{"compound": "dangling bond on twofold Si-coordinated N with F added near the Si3N4/Si(001) interface", "system": "0.4 Å into the amorphous Si3N4 from interface 1", "method": "HSE06", "remark": "one site in one model; the defect moves or rebonds away from this site; the site was built around H, so may be tight; a lower structure may be missing; its depth differs with its charge; not checked against measurements", "binding energy (positive if bound) relative to interstitial F 4.5 Å into the amorphous Si3N4 (Fermi level at the VBM of Si) [eV]": -2.13, "binding energy (positive if bound) relative to interstitial F 4.5 Å into the amorphous Si3N4 (Fermi level at mid-gap of Si) [eV]": -2.40, "binding energy (positive if bound) relative to interstitial F 4.5 Å into the amorphous Si3N4 (Fermi level at the CBM of Si) [eV]": -3.51}